{"formula": "amorphous oxide of Ga and Zn in the atomic ratio 5:1", "case": "Ga atom (bonded to 5 O; to 4 O without the defect; 2.43 Å from the defect) at interstitial H (charge -1; as a hydroxyl; nearest metals Ga at 2.4 Å, Ga at 2.5 Å, Ga at 2.9 Å, Ga at 3.0 Å and Ga at 3.2 Å)", "xc": "r²SCAN", "remark": "such values missed their lab check; a learned potential made the glass; metals trap two of the electrons; includes a lasting rearrangement of the glass", "⁷¹Ga quadrupole coupling C_Q (eQV_zz/h) [MHz]": -10.4, "EFG tensor asymmetry": 0.56}